C in place of Si close to the boundary between the SiO2 film and the 4H-SiC(11-20) substrate, 2.0 Å into the amorphous SiO2 from interface 2, at a site bonded to 1 C + 3 O by HSE06 (remark: one site in one model) -> net spin polarization N↑ − N↓ in charge state -2 0.00 Bohr magnetons, length of the shortest bond formed by the C atom, with O, charge state -2 1.290 Å, q_IAO(C), charge state -2 0.24 e